Calculated properties

LaTa2Ir2 [Fmmm] | hybrid DFT (HSE06) | calculated band gap 0.0 eV
YPdP [No. 194] | DFT (PBEsol) | bulk modulus 126 GPa